* amorphous InGaZnO4 of low density (4.75 g/cm³), O atom (of a hydroxyl; neighbours Ga at 1.87 Å (which has 4 O), In at 2.19 Å (6 O), In at 2.60 Å (5 O); H at 0.993 Å; 0.99 Å from the defect) at interstitial H (charge +1; as a hydroxyl; nearest metals Ga at 2.3 Å, Ga at 2.6 Å, In at 2.7 Å, Ga at 2.9 Å and Ga at 3.1 Å), 1 eV broadening, energy scale calibrated to ZnO's measured peak: r2SCAN with half a core hole (remark: such values missed their lab check; a learned potential made the glass; includes a lasting rearrangement of the glass) oxygen K-edge XAS onset (0.25 Mb cross-section threshold) 533.78 eV, centroid energy of the O K-edge absorption spectrum between 528 and 548 eV 540.54 eV, location of the 1st of 3 maxima in the O K-edge absorption cross-section 535.1 eV, O K-edge XAS peak position (peak 2 of 3) 537.4 eV, position of the 3rd of 3 oxygen K-edge X-ray absorption peaks 541.3 eV
* rutile titania, rhodium on the titanium site, charge +1, spin 1, about Cs symmetry, nucleus: Ti with 6 O at 1.82 to 2.16 Å, 3.66 Å from the atom with the most spin, mean of 2 alike: DFT-HSE06 Voronoi spin population of the atom -0.005 electrons, site-projected net spin of p character (PAW sphere) 0.001 electrons, d contribution to the site's PAW-sphere spin magnetisation -0.006 electrons